{"formula": "Ho2Al3Si2", "sg": "C2/m", "case": "(001) surface, ending in Si over Ho", "xc": "r2SCAN meta-GGA", "surface formation energy [J/m2]": 1.30}
{"formula": "BiLiF4", "sg": "I41/a, #88", "case": "(112) facet, F-terminated, with 2 F beneath", "xc": "r2SCAN meta-GGA", "surface formation energy [J/m2]": 0.46}
{"formula": "orthorhombic WO3", "sg": "Pbcn, #60", "case": "V(O) center, 8d (0.22, 0.49, 0.01), at the defect's most favourable chemical potentials", "xc": "r2SCAN with HSE06 band edges", "remark": "further charges may be stable", "energy of defect formation with the Fermi level at the gap centre [eV]": -1.37}
{"formula": "Sn2Mg2Ba", "sg": "P4/nmm, #129", "case": "(001) facet, terminated by half a layer of Ba, with Sn, 2 Mg, Sn and Ba beneath", "xc": "r2SCAN meta-GGA", "E_vac − EF [eV]": 2.86}
{"formula": "alpha-Al2O3", "sg": "R-3c", "case": "Zn on Al's site next to a vacancy of Al", "xc": "HSE06 hybrid DFT", "remark": "Zn_Al–v_Al(-4) may not be converged; Zn_Al–v_Al can rearrange into a lower defect", "E(3−/4−) - E_VBM [eV]": 2.62, "E_CBM - E(3−/4−) [eV]": 5.48}
{"formula": "ordered Mg0.25Zn0.75S", "sg": "P-43m, #215", "case": "(110) facet, Zn2S2-terminated, with MgZnS2 beneath, from the bulk band edges", "xc": "r2SCAN meta-GGA", "E_vac − E_VBM [eV]": 6.64}
{"formula": "Bi1.8Lu0.2Sn2O7", "sg": "Fd-3m, #227", "case": "substitutionally disordered alloy", "xc": "r2SCAN meta-GGA", "remark": "The cell didn't keep the structure that is given, since the atoms of one kind of site moved 0.35 Å together, so its values are those of a distorted form", "ΔHf [eV per atom]": -1.75}
{"formula": "Cs2PoI6", "sg": "Fm-3m, #225", "case": "(111) facet, CsI3-terminated, with Po beneath", "xc": "r2SCAN+rVV10", "surface formation energy [J/m2]": 0.13}
{"formula": "PrNaO2", "sg": "I41/amd, #141", "case": "Pr(i) center", "xc": "r2SCAN with HSE06 band edges", "remark": "further charges may be stable", "N_unpaired (excluding 4f, q = +3)": 0.00, "N_unpaired (excluding 4f, q = +2)": 1}
{"formula": "ZrO2", "sg": "P42/nmc", "case": "H migration by the interstitial mechanism, tetragonal, charge -1", "xc": "r2SCAN meta-GGA", "migration barrier in all three dimensions [eV]": 1.12}
{"formula": "Li2BeF4", "sg": "R-3", "case": "(11-20) surface, ending in half a plane of F over 2 F and Li2Be", "xc": "r2SCAN meta-GGA", "surface formation energy [J/m2]": 0.53}
{"formula": "SmLi3Sb2", "sg": "P-3m1, #164", "case": "H(i) center", "xc": "r2SCAN with HSE06 band edges", "remark": "4f levels left out", "E(0/1−) - E_VBM [eV]": 0.00, "E_CBM - E(0/1−) [eV]": 0.07}
{"formula": "AlB2-type TaB2", "sg": "P6/mmm, #191", "case": "neutral V(Ta) center, Ta-rich limit", "xc": "r2SCAN meta-GGA", "E_form [eV]": 0.08}
{"formula": "Sr2Ru0.467Rh0.533O4", "sg": "I4/mmm, #139", "case": "substitutionally disordered alloy", "xc": "r2SCAN meta-GGA", "volume per atom [A^3/atom]": 13.8}
{"formula": "Hf6N5", "sg": "C2/m, #12", "xc": "r2SCAN meta-GGA", "ΔHf [eV per atom]": -1.74}
{"formula": "C6H5K2NaO7", "sg": "P-1", "case": "(010) surface, ending in K over 2 O, from the bulk band edges", "xc": "HSE06 hybrid DFT", "E_vac − E_VBM [eV]": 5.73}
{"formula": "C12H9I2N3Pb", "sg": "Cc", "case": "(20-1) surface, ending in H over H and C2HI, from the bulk band edges", "xc": "HSE06 hybrid DFT", "E_vac − E_VBM [eV]": 5.64}
{"formula": "B2 ZnSm", "case": "(111) facet, terminated by half a layer of Zn, with Sm beneath", "xc": "r2SCAN meta-GGA", "tensile surface stress τ averaged over in-plane directions [N/m]": 1.2}
{"formula": "Mg30CdZnO32", "sg": "P4/mmm", "case": "neutral O vacancy, site 2h at 0.5 0.5 0.26, O-rich", "xc": "r2SCAN meta-GGA", "E_form [eV]": 5.41}
{"formula": "Al6NaRb2F21", "sg": "C2, #5", "case": "Nd(Na) center", "xc": "HSE06 hybrid DFT", "remark": "further charges may be stable; By its imaginary polar vibration the perfect crystal would distort at 0 K, and these numbers are for the undistorted form; 4f levels left out", "E(2+/1+) - E_VBM [eV]": 7.73, "E_CBM - E(2+/1+) [eV]": 1.84}
{"formula": "2H-WSe2", "sg": "P63/mmc", "case": "interstitial H next to interstitial H", "xc": "HSE06 hybrid DFT", "binding energy for H(i)^{1+} + H(i)^{1+} ⇌ (H(i)–H(i))^{2+} (positive = bound) [eV]": -0.35, "binding energy for H(i)^{0} + H(i)^{0} ⇌ (H(i)–H(i))^{0} (positive = bound) [eV]": 1.86}
{"formula": "BaPF7", "sg": "P-1, #2", "case": "H(i) center, defect formation energy minimized over growth conditions", "xc": "r2SCAN with HSE06 band edges", "ΔEf(q = +1) with the Fermi energy at the VBM [eV]": -2.98, "ΔEf(q = 0) with the Fermi energy at the VBM [eV]": 2.96, "ΔEf(q = -1) with the Fermi energy at the VBM [eV]": 8.11}
{"formula": "LaSiBO5", "sg": "P31", "case": "N on O's site, site 3a at 0.33 0.14 0.31", "xc": "r2SCAN with HSE06 band edges", "N_unpaired (q = +1)": 0.00, "N_unpaired (q = 0)": 1, "N_unpaired (q = -1)": 0.00}
{"formula": "AlHg2CuTe4", "sg": "Pmn21, #31", "case": "Al(Cu) center, defect formation energy minimized over growth conditions", "xc": "r2SCAN+rVV10 with HSE06 band edges", "remark": "further charges may be stable", "ΔEf(q = +2) with the Fermi energy at the VBM [eV]": -0.07, "ΔEf(q = +1) with the Fermi energy at the VBM [eV]": 0.92, "ΔEf(q = 0) with the Fermi energy at the VBM [eV]": 1.93}